Simulation summary

| crystal | case | functional | remark | result |
|---|---|---|---|---|
| AlN(0001) with 3/4 ML of F (1 ML = one per top-layer Al atom) | C atom (in C2H6Ga; bonded to 3 H and Ga, and to Al of the surface) of reacted GaMe3 (split into C2H6Ga (on Al and F) and CH3 (on Al)), adsorbed at a surface density of 1.00 × 10¹⁴ per cm² | r²SCAN ΔSCF on r²SCAN+rVV10 geometries | not checked against measurements; the slab has an unscreened polarization field; other products may be lower | core-level C 1s binding-energy shift (relative to C bonded to 3 H and Ga in gaseous GaMe3) 0.89 eV; initial-state part of the C 1s shift (relative to C bonded to 3 H and Ga in gaseous GaMe3) 2.34 eV; final-state (screening) part of the C 1s shift (relative to C bonded to 3 H and Ga in gaseous GaMe3) -1.45 eV |
| bare Mo(110) surface | C atom (bonded to O and Cr; one of 3 alike) of intact adsorbed Cr(CO)6, adsorbed at a surface density of 0.89 × 10¹⁴ per cm² | RPBE ΔSCF on r²SCAN+rVV10 geometries | not checked against measurements | core-level C 1s binding-energy shift (relative to C bonded to O and Cr in gaseous Cr(CO)6, after adding the adsorbate-free surface's work function) -2.84 eV |